DFT results

Within r2SCAN meta-GGA, Sc2InS (R-3m) (-3% uniaxial strain along [1-100]) is found to have a density of states within about 0.2 eV of the Fermi energy of 0.487 states/eV per atom, a Fermi-surface average of vF of 4.172 10⁵ m/s, an E_strain of 5.882 meV atom⁻¹ and a uniaxial normal stress (compression negative) of -3.086 GPa. Within DFT (PBEsol), ZnGaAlS4 (I-4) is found to have a low-frequency dielectric constant of 8.6. Co4Si (I4/m) (spins up-up-down) was studied in DFT (PBEsol) (remark: doubtful), where its net spin moment equals 0.12 μB per atom. Within DFT-LDA, TiVS2 (P-31m) (remark: doubtful: it includes the strain energy of another functional's geometry) is found to have a formation energy of -1.42 eV/atom. Within r2SCAN meta-GGA, Fe5WSi4 (P4/mmm) is found to have a formation energy of -0.18 eV/atom. Within r2SCAN-L, BaYAg4 (F-43m) is found to have a cell volume per atom of 24.0 Å³ per atom. TiTe3 (P21/m) (-1.5% uniaxial strain along [100]) was studied in r2SCAN+D3(BJ), where its cell volume per atom equals 26.8 Å³ per atom. Mg3Cd2ZnS6 (P-4m2) was studied in PET-MAD-S 1.6 (machine-learned potential), where its bulk modulus equals 62 GPa.